Calculated properties

[MACE-MPA-0 (machine-learned potential)] rhombohedral CdZnTi₂O₆ in R3, rhombohedral: enthalpy of formation = -2.47 eV atom⁻¹
[PBE+D3(BJ)] hexagonal ordered Mo₀.₅W₀.₅S₂ in P-6m2, hexagonal, (0001) biaxial strain, ε = -1%: ε⊥ (normal to the (0001) plane) = 0.340 %
[DFT (r2SCAN)] trigonal TiTa₇Al₂C₆ in P3m1, trigonal, (0001) biaxial strain, ε = -1.5%: atomic volume = 12.5 Å³/atom
[DFT (r2SCAN)] orthorhombic Ni₂PdIn₃ in Cmmm, orthorhombic, (001) biaxial strain, ε = +3%: electronic DOS in a window of about ±0.2 eV centered on the Fermi energy = 0.522 states/eV per atom, energy difference ΔE with respect to the unstrained lattice = 22.12 meV atom⁻¹, average in-plane normal stress (+ tensile, − compressive) = 5.855 GPa